Simulation summary

When an O vacancy with added 2 H near the interface of nitrided SiO2 on the polar faces of 4H-SiC (0.9 Å into the amorphous SiO2 from interface 1, the Si face, (0001), of 4H-SiC against nitrided SiO2) is calculated with HSE06 hybrid DFT (remark: one site in one model; the passivant doesn't stay bonded at the defect), the net spin moment (charge state +3) is 1 μB and the largest Hirshfeld spin of one atom, on Si (charge state +3) is 0.26 μB.

We ran HSE06 hybrid DFT on complex of one oxygen vacancy and 2 hydrogen atoms near the a-Al2O3/a-In3GaZn2O8 interface (in the amorphous In3GaZn2O8, 2.6 Å away from interface 1) (remark: one site in one model; the passivant doesn't stay bonded at the defect; the defect moves or rebonds away from this site) and found that its net spin moment (charge state +4) is 0.00 μB.

When an N vacancy with added H near the interface of pseudomorphic Al0.25Ga0.75N on GaN(0001) (1.6 Å from the Al0.25Ga0.75N/Ga-face GaN(0001) interface (interface 1), on the GaN side) is calculated with HSE06 hybrid DFT (remark: one site in one model), the net spin moment (charge state 0) is 0.00 μB, the length of the H atom's shortest bond, to Ga (charge state 0) is 1.673 Å and the intrinsic atomic orbital (IAO) charge of the H atom (charge state 0) is -0.18 e.

When Mg-for-Mo substitution in a freestanding 2H-phase MoTe2 monolayer is calculated with HSE06 hybrid DFT (remark: the spin is unsure; such sites, shapes and spins missed their lab check), the net spin moment (charge +1) is 3 μB and the net spin moment (charge 0) is 4 μB.

We ran HSE06 hybrid DFT on V_O with added N near the a-Al2O3/a-InGaZn4O7 interface (in the amorphous InGaZn4O7, 6.4 Å away from interface 1) (remark: one site in one model) and found that its net spin moment (charge state -1) is 0.00 μB, its length of the N atom's shortest bond, to Ga (charge state -1) is 1.922 Å and its intrinsic atomic orbital (IAO) charge of the N atom (charge state -1) is -1.18 e.

We ran HSE06-D3(BJ) on r2SCAN+rVV10 geometries on an isolated N atom on a free-standing pristine graphene sheet (atom at the site where it lands) and found that its net spin moment is 1 μB.

When complex of one oxygen vacancy and 2 hydrogen atoms near the a-HfO2/a-In2O3 interface (in the amorphous HfO2, 5.4 Å away from interface 1) is calculated with HSE06 hybrid DFT (remark: one site in one model; the passivant doesn't stay bonded at the defect), the net spin moment (charge state +4) is 0.00 μB.

When the O adatom on free-standing monolayer SnSe (puckered) is calculated with HSE06 hybrid DFT (remark: the same atoms are lower as another defect; such sites, shapes and spins missed their lab check), the net spin moment (charge +2) is 0.0 μB, the distance from the O atom to its nearest neighbour, Sn (charge +2) is 1.93 Å, the height of the O atom above the sheet's outer atomic plane (charge +2) is 0.17 Å, the Bader charge of the O atom (charge +2) is -1.28 e, the net spin moment (charge 0) is 0.0 μB and the distance from the O atom to its nearest neighbour, Sn (charge 0) is 1.92 Å.

When vacant O site near the boundary between non-crystalline Al2O3 and non-crystalline InGa3Zn2O8 (z = 1.2 Å into a-Al2O3 (z = 0 at interface 1), bonding neighbors: 2 Al, 1 Ga) is calculated with HSE06 hybrid DFT (remark: one site in one model), the net spin moment (charge state 0) is 0.00 μB and the shortest distance across the vacancy, Al-Ga (charge state 0) is 2.36 Å.

When interstitial O near the interface of amorphous HfO2 on amorphous SiO2 (1.8 Å into the amorphous HfO2 from interface 2, bonded to 4 Hf at charge +2, bonded to 2 Hf + 1 Si at charge -2) is calculated with HSE06 hybrid DFT (remark: one site in one model; the defect moves or rebonds away from this site), the net spin moment (charge state -1) is 1 μB, the length of the O atom's shortest bond, to Hf (charge state -1) is 1.993 Å, the intrinsic atomic orbital (IAO) charge of the O atom (charge state -1) is -0.76 e and the largest Hirshfeld spin of one atom, on O (charge state -1) is 0.49 μB.

We ran HSE06 hybrid DFT on missing O atom with H added, near the boundary of amorphous SiO2 on amorphous InGaZnO4 (model 2) (in the amorphous InGaZnO4, 3.4 Å away from interface 2) (remark: one site in one model; the passivant doesn't stay bonded at the defect) and found that its net spin moment (charge state +1) is 0.00 μB, its length of the H atom's shortest bond, to O (charge state +1) is 0.967 Å and its intrinsic atomic orbital (IAO) charge of the H atom (charge state +1) is 0.39 e.

When Sn on Ga's site with added H near the interface of amorphous Al2O3 on amorphous InGaZnO4 (0.6 Å into the amorphous InGaZnO4 from interface 1) is calculated with HSE06 hybrid DFT (remark: one site in one model), the net spin moment (charge state +2) is 0.00 μB.

When Ga_Ge in free-standing puckered monolayer GeS is calculated with HSE06 hybrid DFT (remark: such sites, shapes and spins missed their lab check), the net spin moment (charge -1) is 0.0 μB, the distance from the Ga atom to its nearest neighbour, S (charge -1) is 2.65 Å and the Bader charge of the Ga atom (charge -1) is 0.59 e.

We ran HSE06 hybrid DFT on a near-interface O vacancy with Cl incorporated in an amorphous Al2O3/bixbyite In2O3(001) stack (located in bixbyite-type In2O3 at a distance of 2.4 Å from interface 1) (remark: one site in one model) and found that its net spin moment (charge state +1) is 0.00 μB, its length of the Cl atom's shortest bond, to In (charge state +1) is 2.427 Å and its intrinsic atomic orbital (IAO) charge of the Cl atom (charge state +1) is -0.09 e.

We ran HSE06+D3(BJ) on an S vacancy near the interface of amorphous HfO2 on single-layer MoS2 (1.5 Å from interface 2 on the monolayer MoS2 side, 3-fold Mo-coordinated site) (remark: one site in one model; a broken-symmetry spin state) and found that its net spin moment (charge state -1) is 1 μB, its shortest distance across the vacancy, Mo-Mo (charge state -1) is 3.08 Å and its largest Hirshfeld spin of one atom, on Mo (charge state -1) is 0.63 μB.

When interstitial H near the interface of Hf0.5Zr0.5O2/SiO2 on Si(001) (4.8 Å into the amorphous Hf0.5Zr0.5O2 from interface 2, the first interface of SiO2 with Hf0.5Zr0.5O2, bonded to 1 O at charge +1, bonded to 1 Hf + 2 Zr at charge -1) is calculated with HSE06 hybrid DFT (remark: one site in one model), the net spin moment (charge state +1) is 0.00 μB, the length of the H atom's shortest bond, to O (charge state +1) is 0.979 Å and the intrinsic atomic orbital (IAO) charge of the H atom (charge state +1) is 0.38 e.

We ran HSE06 hybrid DFT on H_i near the interfaces of the HfO2/SiO2/Si(110) stack (2.7 Å into the amorphous SiO2 from interface 3, the second interface of SiO2 with HfO2, bonded to 1 O at charge +1, bonded to 2 Hf at charge -1) (remark: one site in one model) and found that its net spin moment (charge state 0) is 1 μB, its intrinsic atomic orbital (IAO) charge of the H atom (charge state 0) is 0.01 e and its largest Hirshfeld spin of one atom, on H (charge state 0) is 0.86 μB.

We ran HSE06 hybrid DFT on a regular O atom (as a self-trapping site) near the interface of amorphous HfO2 on amorphous In3GaZn2O8 (6.2 Å into the amorphous HfO2 from interface 2, at a site bonded to 2 Hf) (remark: one site in one model) and found that its net spin moment (charge state 0) is 0.00 μB.

We ran HSE06 hybrid DFT on V_O with added H near the a-HfO2/a-InGa3Zn2O8 interface (in the amorphous HfO2, 1.0 Å away from interface 1) (remark: one site in one model) and found that its net spin moment (charge state +1) is 0.00 μB, its length of the H atom's shortest bond, to Hf (charge state +1) is 1.981 Å and its intrinsic atomic orbital (IAO) charge of the H atom (charge state +1) is -0.34 e.

When O_S in free-standing puckered monolayer SnS is calculated with HSE06 hybrid DFT (remark: such sites, shapes and spins missed their lab check), the net spin moment (charge 0) is 0.0 μB, the distance from the O atom to its nearest neighbour, Sn (charge 0) is 2.10 Å, the Bader charge of the O atom (charge 0) is -1.34 e, the net spin moment (charge -1) is 1 μB, the distance from the O atom to its nearest neighbour, Sn (charge -1) is 2.08 Å and the Bader charge of the O atom (charge -1) is -1.35 e.

When Cu adsorbed on free-standing monolayer 1T-SnS2 is calculated with HSE06 hybrid DFT (remark: such sites, shapes and spins missed their lab check), the net spin moment (charge +2) is 1 μB, the distance from the Cu atom to its nearest neighbour, S (charge +2) is 2.21 Å, the height of the Cu atom above the sheet's outer atomic plane (charge +2) is 1.13 Å, the Bader charge of the Cu atom (charge +2) is 0.74 e, the net spin moment (charge +1) is 0.0 μB and the distance from the Cu atom to its nearest neighbour, S (charge +1) is 2.21 Å.

When an O vacancy near the interface of orthorhombic Hf0.5Zr0.5O2(100) on amorphous SiO2 (4.6 Å into the amorphous SiO2 from interface 2, at a site bonded to 2 Si) is calculated with HSE06 hybrid DFT (remark: one site in one model), the net spin moment (charge state 0) is 0.00 μB and the shortest distance across the vacancy, Si-Si (charge state 0) is 2.46 Å.

We ran HSE06 hybrid DFT on W_S substitutional impurity in unsupported Janus monolayer WSSe with 2H structure (remark: such sites, shapes and spins missed their lab check) and found that its net spin moment (charge +2) is 0.0 μB, its net spin moment (charge +1) is 1 μB, its net spin moment (charge 0) is 2 μB and its net spin moment (charge -1) is 3 μB.

We ran HSE06 hybrid DFT on a Si vacancy near the interface of pseudomorphic Si0.75Ge0.25 on Si(001) (d = 3.4 Å from interface 1 into Si0.75Ge0.25, NN: 4 Si) (remark: one site in one model) and found that its net spin moment (charge state 0) is 0.00 μB and its shortest distance across the vacancy, Si-Si (charge state 0) is 2.83 Å.

We ran HSE06 hybrid DFT on H_i in the interfacial region of GeO2 on Ge(001) (amorphous GeO2 layer, 3.7 Å away from interface 1, bonded to 1 oxygen atom(s) when the charge is +1 and 1 when it is -1) (remark: one site in one model; the H stays a proton, with its electrons on the stack's own atoms) and found that its net spin moment (charge state -1) is 0.00 μB, its length of the H atom's shortest bond, to O (charge state -1) is 0.969 Å and its intrinsic atomic orbital (IAO) charge of the H atom (charge state -1) is 0.38 e.

When a vacancy of Se in free-standing monolayer PdSe2 (pentagonal) is calculated with HSE06 hybrid DFT (remark: such sites, shapes and spins missed their lab check), the net spin moment (charge +1) is 1 μB, the net spin moment (charge 0) is 0.0 μB, the net spin moment (charge -1) is 1 μB and the net spin moment (charge -2) is 0.0 μB.

When a Si dangling bond (backed by three O) with P in place of the Si near the interface of SiO2 on Si(001) (in the amorphous SiO2, 3.1 Å away from interface 1) is calculated with HSE06 hybrid DFT (remark: one site in one model), the net spin moment (charge state 0) is 0.00 μB, the length of the P atom's shortest bond, to O (charge state 0) is 1.612 Å and the intrinsic atomic orbital (IAO) charge of the P atom (charge state 0) is 1.32 e.

When Ir on Pt's site in free-standing monolayer 1T-PtS2 is calculated with HSE06 hybrid DFT (remark: such sites, shapes and spins missed their lab check), the net spin moment (charge +1) is 2 μB, the distance from the Ir atom to its nearest neighbour, S (charge +1) is 2.30 Å, the Bader charge of the Ir atom (charge +1) is 0.71 e, the net spin moment (charge 0) is 1 μB, the distance from the Ir atom to its nearest neighbour, S (charge 0) is 2.36 Å and the Bader charge of the Ir atom (charge 0) is 0.75 e.

When a Si DB (back bonds: 2 Ge, 1 Si) near the HfO2/SiO2/Si0.75Ge0.25(001) interface (Si0.75Ge0.25 pseudomorphic to Si) (0.6 Å into the Si0.75Ge0.25 from interface 4, lower (001) face of Si0.75Ge0.25 against SiO2) is calculated with HSE06 hybrid DFT (remark: one site in one model), the net spin moment (charge state 0) is 1 μB, the length of the Si atom's shortest bond, to Ge (charge state 0) is 2.363 Å, the intrinsic atomic orbital (IAO) charge of the Si atom (charge state 0) is -0.01 e and the largest Hirshfeld spin of one atom, on Si (charge state 0) is 0.55 μB.

We ran HSE06 hybrid DFT on V_O near the Al2O3/Al0.25Ga0.75N(0001) interface (3.2 Å from the N-face Al0.25Ga0.75N (000-1) interface (interface 2) into the amorphous Al2O3, bonded to 3 Al) (remark: one site in one model) and found that its net spin moment (charge state +1) is 1 μB, its shortest distance across the vacancy, Al-Al (charge state +1) is 3.37 Å and its largest Hirshfeld spin of one atom, on Al (charge state +1) is 0.42 μB.

When substrate-free 1L-InSe with one adsorbed C atom is calculated with HSE06 hybrid DFT (remark: the same atoms are lower as another defect; such sites, shapes and spins missed their lab check), the net spin moment (charge +2) is 0.0 μB, the distance from the C atom to its nearest neighbour, Se (charge +2) is 1.91 Å, the height of the C atom above the sheet's outer atomic plane (charge +2) is 0.71 Å, the Bader charge of the C atom (charge +2) is -0.36 e, the net spin moment (charge +1) is 1 μB and the distance from the C atom to its nearest neighbour, Se (charge +1) is 1.80 Å.

We ran HSE06 hybrid DFT on an O vacancy near the interface of amorphous HfO2 on amorphous InGaZnO4 (1.8 Å into the amorphous HfO2 from interface 2, at a site bonded to 3 Hf) (remark: one site in one model; the carrier is trapped on other atoms nearby) and found that its net spin moment (charge state 0) is 0.00 μB and its shortest distance across the vacancy, Hf-Hf (charge state 0) is 3.66 Å.